DFT results

Q: What does r2SCAN give for the W 4f XPS peak of Y<sub>3</sub>WB<sub>7</sub> (yttrium tungsten boride) (Cmcm) (reference: tungsten, in space group 229)?
A: The binding energy below the Fermi energy is 31.12 eV, the binding energy shift ΔE<sub>B</sub> is -0.28 eV, the initial-state contribution to the binding energy shift is -0.13 eV and the relaxation contribution to the binding energy shift is -0.15 eV.

Task: estimate the r2SCAN result for the Ti 2p core level of D024 TiPd3 (P63/mmc) (reference: titanium, in space group 194).
Answer: binding energy below the Fermi energy 455.15 eV, binding energy shift ΔE<sub>B</sub> 1.35 eV, initial-state contribution to the binding energy shift 1.54 eV and relaxation contribution to the binding energy shift -0.18 eV

Q: What does r2SCAN give for the Ti 2p core level of B2 TiRu (Pm-3m) (reference: titanium, in space group 194)?
A: The binding energy below the Fermi energy is 454.50 eV, the binding energy shift ΔE<sub>B</sub> is 0.70 eV, the initial-state contribution to the binding energy shift is 0.44 eV and the relaxation contribution to the binding energy shift is 0.26 eV.

Q: What does r2SCAN give for the In 3d XPS peak of epsilon-Au<sub>3</sub>In (reference: indium, in space group 139)?
A: The binding energy below the Fermi energy is 444.18 eV, the binding energy shift ΔE<sub>B</sub> is 0.28 eV, the initial-state contribution to the binding energy shift is 0.18 eV and the relaxation contribution to the binding energy shift is 0.10 eV.

Q: What does r2SCAN give for the Ir 4f core level of NiIr3 (I4/mmm) (reference: iridium, in space group 225)?
A: The binding energy below the Fermi energy is 60.42 eV, the binding energy shift ΔE<sub>B</sub> is -0.38 eV, the initial-state contribution to the binding energy shift is -0.32 eV and the relaxation contribution to the binding energy shift is -0.06 eV.

Task: estimate the r2SCAN result for the Sr 3d XPS peak of intermetallic SrRh<sub>2</sub> (Fd-3m) (reference: strontium, in space group 225).
Answer: binding energy below the Fermi energy 131.76 eV, binding energy shift ΔE<sub>B</sub> -2.44 eV, initial-state contribution to the binding energy shift -2.59 eV and relaxation contribution to the binding energy shift 0.15 eV

Task: estimate the r2SCAN result for the N 1s core level of Ti7SiN8 (Fm-3m) (reference: TiN, in space group 225).
Answer: binding energy below the Fermi energy 397.27 eV, binding energy shift ΔE<sub>B</sub> 0.10 eV, initial-state contribution to the binding energy shift -0.03 eV and relaxation contribution to the binding energy shift 0.13 eV

Q: What does HSE06 give for the Au 4f7/2 XPS peak of blue gold (AuIn<sub>2</sub>)?
A: The binding energy below the Fermi energy is 84.16 eV.

Q: What does r2SCAN give for the Au 4f XPS peak of intermetallic Au<sub>8</sub>Al<sub>2</sub>Sn (C2/m) (reference: gold, in space group 225)?
A: The binding energy below the Fermi energy is 84.67 eV, the binding energy shift ΔE<sub>B</sub> is 0.67 eV, the initial-state contribution to the binding energy shift is 0.63 eV and the relaxation contribution to the binding energy shift is 0.04 eV.

Q: What does r2SCAN give for the B 1s core level of Nb3B4 (Immm) (reference: ZrB2, in space group 191)?
A: The binding energy below the Fermi energy is 188.22 eV, the binding energy shift ΔE<sub>B</sub> is 0.32 eV, the initial-state contribution to the binding energy shift is 0.46 eV and the relaxation contribution to the binding energy shift is -0.14 eV.

Q: What does HSE06 give for the Te 3d5/2 XPS peak of Zr<sub>5</sub>Te<sub>4</sub> (zirconium telluride) (I4/m)?
A: The binding energy below the Fermi energy is 570.15 eV.

Task: estimate the r2SCAN result for the O 1s XPS peak of Sr<sub>2</sub>Ti<sub>2</sub>Sb<sub>2</sub>OF<sub>2</sub> (I4/mmm) (reference: IrO2, in space group 136).
Answer: binding energy below the Fermi energy 530.76 eV, binding energy shift ΔE<sub>B</sub> 0.76 eV, initial-state contribution to the binding energy shift 0.27 eV and relaxation contribution to the binding energy shift 0.49 eV